{"compound": "Ge2BiSbSe5", "space_group": "Cm", "method": "TPSS", "remark": "doubtful: it includes the strain energy of another functional's geometry", "mixing energy relative to Ge2Sb2Se5 and Ge2Bi2Se5 in the Cm structure [meV atom⁻¹]": 2.140}